## HoIn3 (Pm-3m)
DFT-r2SCAN results
highest mode slope: 4.4 cm-1/GPa
highest mode Gruneisen parameter: 1.90
least Gruneisen parameter of modes from 50 cm-1: 1.9
bulk modulus: 62 GPa